* H/Si(001)-(2×1), H-covered everywhere but the reaction site, reaction SiH2Cl2(g) → SiH2Cl* + Cl* (dissociative adsorption) at the two atoms of one dimer (bare Si and bare Si), 2.36 nm² cell: rev-vdW-DF2//r2SCAN+rVV10 (remark: not checked against measurements) adsorption energy before reaction (negative if bound) -0.40 eV, reaction energy (from the separated reactants to the product) -2.25 eV